Computed values

Formula; System; Theory; net unpaired spin on all magnesium atoms combined [electrons]; net unpaired spin on all nitrogen atoms combined [electrons]; net unpaired spin on all oxygen atoms combined [electrons]; net unpaired spin on all titanium atoms combined [electrons]
rock-salt magnesia; Ti–N complex (Ti_Mg–N_O), net charge -1, spin quantum number 1, approx. C2 local symmetry; HSE06 hybrid DFT; 0.08; 0.03; 0.23; 1.66